Computed values

Crystal; Symmetry; Case; Method; Result; expt.
SrNi2Si2; I4/mmm; no spin; r2SCAN meta-GGA; "density ρ 5.19 g/cc; cohesive energy (E_coh) 4.65 eV per atom; D(EF) 0.57 per eV per atom"; -
IrNa2Si3; P6_3/mmc; -; r2SCAN meta-GGA; "density ρ 5.66 g/cc; formation energy ΔEcp relative to the most competing phases 29 meV per atom; cohesive energy (E_coh) 4.18 eV per atom; D(EF) 0.29 per eV per atom"; -
Mn5Si3-type Zr5Si3; P63/mcm; -; r2SCAN meta-GGA; "density ρ 5.82 g/cc; formation energy ΔEcp relative to the most competing phases 22 meV per atom; cohesive energy (E_coh) 6.17 eV per atom; D(EF) 0.37 per eV per atom"; density 6.01 g/cm³ (impurity-stabilised (C, N, B or O))
dichromium pentafluoride (Cr2F5); C2/c; -; DFT (PBE); "density ρ 3.46 g/cc; formation energy ΔEcp relative to the most competing phases 54 meV per atom; cohesive energy (E_coh) 4.47 eV per atom"; -
vanadium tribromide (VBr3); C2/m; -; r2SCAN+U; "density ρ 4.08 g/cc; formation energy ΔEcp relative to the most competing phases -55 meV per atom"; VBr3 (BiI3 type, R-3): density 4.2 g/cm³ (298 K, pycnometer)
Ni3VMg2Sb3; P3m1; -; DFT (PBE); "density ρ 6.53 g/cc; formation energy ΔEcp relative to the most competing phases 17 meV per atom; cohesive energy (E_coh) 3.75 eV per atom; D(EF) 0.46 per eV per atom"; -
Ca2PoI2; R-3m; -; rev-vdW-DF2; density ρ 4.77 g/cc; -
thorium oxide sulfide (ThOS); P4/nmm; -; rev-vdW-DF2; "density ρ 8.75 g/cc; formation energy ΔEcp relative to the most competing phases -112 meV per atom"; density 8.78 g/cm³ (tetragonal)
LuRbTeS; R3m; -; r2SCAN+rVV10; "density ρ 5.77 g/cc; formation energy ΔEcp relative to the most competing phases 44 meV per atom; cohesive energy (E_coh) 4.55 eV per atom"; -
Sn2InCsTe6; P-31m; -; r2SCAN+rVV10; "density ρ 4.94 g/cc; formation energy ΔEcp relative to the most competing phases 90 meV per atom; cohesive energy (E_coh) 2.93 eV per atom"; -
calcium carbonate (CaCO3); P-1; -; r2SCAN meta-GGA; "density ρ 2.77 g/cc; cohesive energy (E_coh) 6.07 eV per atom"; "CaCO3 (R-3c): cohesive energy 5.916 eV per atom; CaCO3 (calcite, R-3c): density 2.71 g/cm³ (at STP)"
Ac2NiO4; I4/mmm; -; r2SCAN+U+rVV10; "density ρ 9.48 g/cc; formation energy ΔEcp relative to the most competing phases -35 meV per atom"; -
Pd4RbB2; Cmmm; -; r2SCAN+rVV10; "density ρ 6.97 g/cc; cohesive energy (E_coh) 4.50 eV per atom; D(EF) 0.439 per eV per atom"; -
MnNiZnO4; Imma; -; r2SCAN+U; "density ρ 5.67 g/cc; formation energy ΔEcp relative to the most competing phases 20 meV per atom"; -
CaCu5-type lanthanum pentanickel; -; -; DFT (PBE); "density ρ 8.32 g/cc; formation energy ΔEcp relative to the most competing phases -45 meV per atom; cohesive energy (E_coh) 4.95 eV per atom; D(EF) 0.84 per eV per atom"; density 8.27 g/cm³ (CaCu5 type, from unit cell)
BeYB4; Pbam; -; r2SCAN meta-GGA; "density ρ 4.13 g/cc; formation energy ΔEcp relative to the most competing phases 75 meV per atom; cohesive energy (E_coh) 5.92 eV per atom; D(EF) 0.10 per eV per atom"; -